Calculated properties

formula & space group & system & theory & work function [eV] \\
\hline
ZnMn2N & Cmcm & (110) slab & r2SCAN & 4.2 \\
Zn4Ni4Sr3 & Immm & (411) slab, without spin polarization & r2SCAN & 2.4 \\
Zn2Co3Ge2 & R-3m & (0001) slab & r2SCAN & 4.1 \\
NiDyGe & Pnma & (201) slab, without spin polarization & r2SCAN & 3.5 \\
Ni4Co4Fe & I4/mmm & (211) slab & r2SCAN & 4.5 \\
NiFe2B & Pnma & (010) slab & r2SCAN & 3.8 \\
Th8Nd & I4/mmm & (301) slab & r2SCAN & 3.5 \\
Ti3Si2 & P4/mbm & (211) slab & r2SCAN & 4.0 \\
Bi4Hg3Sb2 & P-1 & (011) slab & r2SCAN+rVV10 & 4.2 \\
Fe20Nb3B6 & Fm-3m & (111) slab & r2SCAN & 4.3 \\
Ni3Si & Pm-3m & (211) slab, without spin polarization & r2SCAN & 4.8 \\
Al2Co3Fe & P4/mmm & (110) slab & r2SCAN & 4.9 \\